First-principles data

the gas-phase abstraction Ir(Me-amd)(CO)2 + OH → Ir(CH3NC(CH2)NCH3)(CO)2 + H2O, Me-amd: N,N'-dimethylacetamidinate
functional: PW6B95-D3(BJ)//ωB97X-D3(BJ)
remark: the same calculation in ωB97M-V missed its lab check on activation energies
ΔH‡ (298 K, doublet path, vs. separated reactants): -20.3 kJ/mol

intermediate minimum on the potential energy surface for the gas-phase ligand exchange WH3F3 + BH3 → WH4F2 + BH2F, spin multiplicity 1, containing both the breaking and the forming bonds
functional: r2SCAN-D4//ωB97X-D3(BJ)
remark: not checked against measurements
relative enthalpy at 298 K (vs. separated reactants): -110.1 kJ/mol

F diffusion along the coincidence interface of Rh(111) with bcc Ta(110), coincidence lattice with 6:5 surface cells, θ = 19.5°, ε(Ta) = -0.4%, -2.4%
functional: RPBE
remark: the same calculation in r2SCAN missed its lab check; an idealized interface; the defect probably lies lower away from the interface
total activation energy for diffusion along [-101]: 0.61 eV

aqueous-phase reaction between SiHF3 and HOCl forming HCl and SiF3(OH), 1 M undissociated species in pure water, implicit solvent only
functional: PBE0-D3(BJ)/SMD//B3LYP-D4
remark: checked against only a few measurements
reaction Gibbs energy Δ_rG at 25 °C: -353.9 kJ/mol

non-crystalline In–Ga–Zn oxide with [In]:[Ga]:[Zn] = 3:1:1, O atom (neighbours Ga at 1.89 Å (which has 4 O), Ga at 1.89 Å (4 O), In at 2.21 Å (5 O); 2.49 Å from the defect) at interstitial H (charge -1; as H on metal; nearest metals In at 1.7 Å, Ga at 2.4 Å, Ga at 2.9 Å, In at 2.9 Å and In at 3.2 Å)
functional: LAK on r2SCAN geometries
remark: such values missed their lab check; a learned potential made the glass; usually not the lowest form at this charge
¹⁷O C_Q: 4.79 MHz
asymmetry parameter of the nuclear quadrupole interaction: 0.88

non-crystalline In–Ga–Zn oxide with [In]:[Ga]:[Zn] = 10:1:1, Zn atom (bonded to 5 O; 3.71 Å from the defect) at an O vacancy (charge +2; the missing O was bonded to 3 In and 1 Ga; nearest metals Ga at 2.0 Å, In at 2.3 Å, In at 2.4 Å, In at 2.9 Å and In at 3.5 Å)
functional: LAK on r2SCAN geometries
remark: such values missed their lab check; a learned potential made the glass; includes a lasting rearrangement of the glass
⁶⁷Zn quadrupole coupling constant (C_Q): 14.1 MHz

monoclinic HfO2 (space group P21/c), Nb on Hf's site next to interstitial F, charge -2, spin 1, about C1 symmetry, nucleus: Hf with 7 O at 2.03 to 2.35 Å and 1 F at 2.27 Å, 3.38 Å from the atom with the most spin
functional: DD-PBE0 on HSE06 geometries
spin density integrated over the atom's Voronoi cell: 0.005 electrons

free-standing (111) slab of monoclinic (P21/c) ZrO2 with 6 cation layers, bare, Ti_Zr doping, 1 per 49 Å² cell, dopants in the first subsurface cation layer
functional: PBEsol on r2SCAN+rVV10 geometries
remark: not checked against measurements
solution energy with chemical potentials set by rutile TiO2 and m-ZrO2: 0.159 eV per Ti
change in vacuum-level discontinuity on dopant incorporation (surface near the dopants minus remote surface): 0.12 eV

pristine Ir(111) slab, band of the symmetric Ir-O stretch of O bonded to three Ir (one mode per cell) at the reacting site after the step OH* → O* + H* (earlier: OH is adsorbed alone), slab model with a cell area of 1.0 nm²
functional: rev-vdW-DF2
remark: such values missed their lab check in r2SCAN+rVV10; the product may have lower forms
harmonic frequency: 519 cm⁻¹

wurtzite Zn0.67Mg0.33O doped with In (4.17% of cation sites), charge-compensated by cation vacancies (2.08% of cation sites), zero stress, single Zn29Mg16In2O48 SQS, homogeneous polarization switching via the nonpolar h-BN-like phase
functional: r2SCAN+rVV10
remark: this method missed its lab check; real films switch at far lower fields
forward-switching intrinsic E_c, from the steepest gradient of the energy–polarization path: 8.0 MV/cm
intrinsic switching field from the maximum slope of the energy path, backward: 6.7 MV/cm

activated complex through which SiH2Cl2 oxidatively adds to Mo(CH2CHCHCH2)2 in the gas phase to yield Mo(CH2CHCHCH2)2(SiH2Cl)Cl, S = 0 pathway, step 2 of 2
functional: ωB97X-D3(BJ)
Si–Cl separation for the bond that undergoes scission in the reaction: 2.35 Å
MBO of the Si–Cl bond that breaks in the reaction: 0.51
Mo–Si distance (bond formed in the reaction): 2.41 Å
MBO(Mo–Si) for the bond formed during the reaction: 0.91
Mo–Cl distance (bond formed in the reaction): 2.59 Å
MBO(Mo–Cl) for the bond formed during the reaction: 0.62

an extra S atom in amorphous Ru50Ta50, mean over cells, without zero-point energy
functional: PBEsol on rescaled r2SCAN geometries
remark: not checked against measurements; a learned potential made the glass
lowest site solution energy per atom referenced to gaseous S2 in its triplet state: -2.30 eV

PO/Rh(100)
functional: rev-vdW-DF2
d(P_ads–Rh_surf), shortest: 2.35 Å
O-P bond length of the adsorbed species: 1.49 Å

a 3-atom Al cluster on TiN(111), with a full layer of F in the places of the next N
functional: r2SCAN+rVV10
remark: an idealized termination; this method missed its lab check; reactions weren't searched for, so a lower one may exist
energy of a surface-bond-breaking form relative to the ground-state intact form: -3.44 eV

amorphous oxide of In and Ga in the atomic ratio 1:1, O atom (neighbours Ga at 1.98 Å (which has 5 O), In at 2.03 Å (4 O), In at 2.16 Å (5 O); 2.78 Å from the defect) at an O vacancy (charge +2; the missing O was bonded to 1 In and 2 Ga; nearest metals In at 2.4 Å, Ga at 2.9 Å, In at 3.3 Å, Ga at 3.4 Å and Ga at 3.5 Å)
functional: DFT (r2SCAN)
remark: not checked against measurements; a learned potential made the glass; includes a lasting rearrangement of the glass; without the cell's charged background, about 0.2 eV higher per unit of positive charge; with the core hole its sign may differ
initial-state contribution to the O 1s binding energy shift from the average over O atoms in the defect-free film: 0.20 eV
initial-state contribution to the O 1s binding energy shift, referenced to the same atom with no defect present: 0.38 eV

molybdenum monocarbide (MoC) (space group P-6m2), vacancy-mediated migration of Mn, substitutional on the C site, paired with V_C
functional: RPBE on r2SCAN geometries
remark: the same calculation in r2SCAN missed its lab check
activation energy for diffusion with a frozen-in vacancy concentration: 2.06 eV